Q: What does r2SCAN+rVV10 give for perovskite-phase BaZrO<sub>3</sub> with 2 gadolinium substituted for barium and 1 barium vacancy for every 8 formula units (lowest-energy configuration found, zero stress, space group Pmm2) (remark: not checked against measurements)?
A: The maximum deviation of oxygen from its ideal crystallographic position is 0.63 Å.

Task: estimate the r2SCAN+rVV10 result for a (001)-oriented SrTiO<sub>3</sub>/SrHfO<sub>3</sub> perovskite superlattice (2 and 2 cation planes in turn, stress-free, space group Pmc21) (remark: not checked against measurements).
Answer: maximum deviation of oxygen from its ideal crystallographic position 0.52 Å